{"formula": "Hg₂AsBr", "sg": "R3̄m, rhombohedral", "case": "fixed Hg₂PBr cell", "xc": "PBE+D3(BJ)", "near-Fermi-level density of states (DOS, window half-width ≈ 0.2 eV) [states/eV per atom]": 0.340, "average vF [10⁵ m/s]": 6.861}
{"formula": "Ga₄Al₃As₆P", "sg": "I4̄m2, tetragonal", "xc": "MACE-MPA-0 (machine-learned potential)", "remark": "without LO-TO splitting", "highest optical phonon frequency at Γ [cm⁻¹]": 392}
{"formula": "tantalum pentoxide (Ta₂O₅)", "sg": "Cmmm, orthorhombic", "case": "(100) plane strained biaxially by -1%", "xc": "DFT (PBEsol)", "cell parameter a [angstrom]": 3.876, "b lattice parameter [angstrom]": 12.88, "c lattice constant [angstrom]": 3.829, "ρ [g/cm3]": 7.675, "nearest-neighbor distance averaged over all atoms [angstrom]": 1.930, "smallest first-neighbour distance of tantalum [angstrom]": 1.897, "experiment": "unstrained Ta2O5 (orthorhombic): density = 8.02 g/cm³ (theoretical density)"}
{"formula": "Sn₂GeSiO₈", "sg": "I4̄, tetragonal", "case": "(110) plane strained biaxially by -0.8%", "xc": "DFT (PBEsol)", "ΔE vs. the undeformed cell [meV atom⁻¹]": 1.192, "avg. in-plane stress (+ = tension) [GPa]": -2.074}
{"formula": "RuRh₂Ni₃Al₆", "sg": "Pmm2, orthorhombic", "xc": "AM05", "mean atomic volume [A^3/atom]": 13}
{"formula": "MgZn₃Se₄", "sg": "R3m, rhombohedral", "xc": "SevenNet-0 (machine-learned potential)", "enthalpy of formation [eV/atom]": -0.8}
{"formula": "hafnium silicate (HfSiO₄)", "sg": "R3̄m, rhombohedral", "xc": "SevenNet-0+D3(BJ) (machine-learned potential)", "enthalpy of formation [eV/atom]": -2.9, "experiment": "HfSiO4 (hafnon (zircon structure), I41/amd): formation enthalpy = -2050.6 kJ/mol, or -3.5422 eV/atom (298 K, drop solution calorimetry)"}
{"formula": "1T-platinum diselenide", "xc": "optB88-vdW", "enthalpy of formation [eV/atom]": -0.4}
{"formula": "HZO (HfZrO₄)", "sg": "P4̄m2, tetragonal", "case": "(001) plane strained biaxially by +1.6%", "xc": "PET-OMat-S (machine-learned potential)", "ΔE vs. the undeformed cell [meV atom⁻¹]": 9.782, "avg. in-plane stress (+ = tension) [GPa]": 8.346}
{"formula": "LaTiO₂S", "sg": "P4/mmm, tetragonal", "xc": "DFT (PBE)", "enthalpy of formation [eV/atom]": -2.5}
{"formula": "AgNiW₂O₈", "sg": "C2/c, monoclinic", "xc": "PBE+U", "enthalpy of formation [eV/atom]": -1.7}
{"formula": "cubic SrZrO3", "sg": "Pm-3m", "xc": "DFT (PBEsol)", "enthalpy of formation [eV/atom]": -3.3, "experiment": "SrZrO3 (Pnma): formation enthalpy = -1767.3 kJ/mol (298 K)"}
{"formula": "MgCdSe₂", "sg": "P3m1, trigonal", "xc": "DFT (PBEsol)", "C33 [GPa]": 75.14, "C44 [GPa]": 12.49}
{"formula": "Sb₄Se₂STe₃", "sg": "Cm, monoclinic", "case": "(010) plane strained biaxially by +1.5%", "xc": "DFT (PBEsol)", "mean atomic volume [A^3/atom]": 29}
{"formula": "TiSiC₂", "sg": "P6₃mc, hexagonal", "case": "uniaxial strain ε = +1.5% along [0001]", "xc": "DFT (PBE)", "remark": "without LO-TO splitting", "highest optical phonon frequency at Γ [cm⁻¹]": 765}
{"formula": "AgCu₂Sn", "sg": "F4̄3m, cubic", "case": "4 GPa", "xc": "DFT (PBEsol)", "near-Fermi-level density of states (DOS, window half-width ≈ 0.2 eV) [states/eV per atom]": 0.210, "average vF [10⁵ m/s]": 12.59}